Task: estimate the DFT-r2SCAN result for Br$_{2}$Cl$_{4}$KMoRb in No. 5 (-2.4% uniaxial deformation along [001]).
Answer: total magnetic moment per atom 0.22 μB/atom

Q: What does DFT-HSE06 give for AsCrSe in No. 29 (↑↓↑↓ spin order)?
A: The total magnetic moment per atom is 0.00 μB/atom.

Q: What does WC give for Sc2MnCuGa4 in Amm2?
A: The total magnetic moment per atom is 0.29 μB/atom.

Q: What does DFT-r2SCAN give for Ag$_{5}$Ni$_{4}$ in No. 139?
A: The total magnetic moment per atom is 0.26 μB/atom.

Q: What does DFT-PBEsol give for Co$_{4}$Cu$_{3}$ in No. 139?
A: The total magnetic moment per atom is 0.87 μB/atom.

Q: What does TPSS give for MnH12TeO9 in R3 (at 3 GPa)?
A: The total magnetic moment per atom is 0.22 μB/atom.

Q: What does DFT-PBEsol give for LuCo5 in P6/mmm?
A: The total magnetic moment per atom is 1.15 μB/atom.

Q: What does r2SCAN+SOC give for IrO$_{8}$PTl$_{2}$ in No. 65?
A: The total magnetic moment per atom is 0.12 μB/atom.